At the PBE0-D3(BJ) level, the gas-phase reaction Co(Me-amd)3 → Co(Me-amd)2 + Me-amd (Me-amd: N,N'-dimethylacetamidinato) shows an initial-state Co-N bond length for the ligand that is lost of 1.931 Å, a total Wiberg-Mayer bond index to the leaving ligand of 0.85, a QTAIM charge of the leaving ligand in the reactant of -0.45 e and an electronic dissociation energy with fragments kept at their geometries in the reactant of 337 kJ mol⁻¹.

According to ωB97X-D3(BJ), gaseous TeI2⁺ (doublet, cation of: tellurium diiodide) has a central atom–ligand distance d(Te–I) of 2.573 Å and an I-Te-I bond angle of 102 deg.

At the r2SCAN level, cobalt substituted for silicon at the coincidence interface between silicon-terminated CoSi₂(111) and titanium (0001) (one antisite atom per 0.86 nm², matched at 7:12 surface cells, rotated by 10.9°, Ti strained by -2.2% and -2.2%) (remark: this method missed its lab check; an idealized interface, with no sites tried inside the Ti; the partner has distorted; the host has moments that may be an artifact; the interface was relaxed in a higher electronic state; the conductor would break within itself first) shows a Rice–Wang ΔW_sep per antisite atom, antisite on the Ti fracture surface (negative = embrittling) of 0.98 eV and a change in the work of separation per area (antisite atom on the Ti fracture surface) of 0.18 J/m².

According to HSE06-D3(BJ)//r²SCAN+rVV10, the reaction Si3H8(g) → Si3H7* + H* (dissociative adsorption) at the two atoms of one dimer (bare Si and bare Si) on 2×1-reconstructed Si(001) with all other surface sites terminated by H (computational cell spanning 2.36 nm^2) (remark: not checked against measurements) has a reactant Ead (negative for exothermic adsorption) of -0.89 eV and a reaction energy ΔE (separated reactants → product) of -2.87 eV.

According to ωB97M-V//ωB97X-D3(BJ), the gas-phase dissociative ionization e⁻ + Mo(OMe)4 → Mo(OMe)3⁺ + OCH3 + 2 e⁻ (remark: not checked against measurements; a ground state's spin is unsure) has a thermochemical threshold Eth(0 K) of 9.56 eV.

According to r²SCAN+rVV10, the reaction O-H* + O-SiPh(OMe)2* → (O)2SiPh(OMe)* + MeOH (later ligand exchange; following O-H* + SiPh(OMe)3 → O-SiPh(OMe)2* + MeOH; the grafted Si is bonded to one O of the surface) on amorphous SiO₂ surface with an OH density of 4.1 nm⁻² (1.45 nm² simulation cell) (remark: not checked against measurements; one patch of a glass that a learned potential made) has a reaction energy to the separated products at the best site found of 0.79 eV.

According to a collision-limit estimate on ωB97M(2)//PBE0-D3(BJ), the gas-phase reaction TiI → Ti + I (remark: not checked against measurements; a ground state's spin is unsure) has an upper-bound log10 k(p→∞) at 200 °C, with k in s⁻¹ of -16.2, an upper-bound log10 k(p→∞) at 300 °C, with k in s⁻¹ of -10.9 and an upper-bound log10 k(p→∞) at 400 °C, with k in s⁻¹ of -7.1.

At the r²SCAN with semicore states level, a Zn atom (bonded to 4 O at 1.93 to 2.04 Å) in a-In–Ga–Zn–O with cation ratio In:Ga:Zn = 1:3:2 (defect-free quenched configuration #1) (remark: such values missed their lab check; a learned potential made the glass) shows a ⁶⁷Zn NMR quadrupolar coupling parameter C_Q of 33.6 MHz.